Computed values

1. Al substituting for Cu at the Σ5 (310)[001] symmetric tilt grain boundary in θ-CuAl2, most stable site, one antisite atom per 0.91 nm²: r2SCAN Al antisite to nearest Cu separation 2.32 Å, minimum Al-Al interatomic distance measured from the antisite atom 2.55 Å, Bader atomic charge, Al antisite atom 0.65 e, volume of the Voronoi cell centred on the Al antisite atom 14.0 Å3
2. Al substituting for Cu at the coincidence interface of Al-terminated θ-CuAl2(001) with two sheets of graphene, most stable site, one antisite atom per 1.08 nm², matched at 3:20 surface cells, rotated by 15°, graphene strained by 3.5% and -0.4%: r2SCAN+rVV10 (remark: an idealized interface, with no sites tried inside the graphene) Al antisite to nearest Cu separation 2.57 Å, minimum Al-Al interatomic distance measured from the antisite atom 2.63 Å, volume of the Voronoi cell centred on the Al antisite atom 17.2 Å3